Formula	Space group	System	Theory	DOS near E_F (about ±0.2 eV) [states/eV per atom]
Pt₂Zn₄AlSi(112̄0) slab	No. 187	film 8.4 angstroms in thickness	EV93	0.240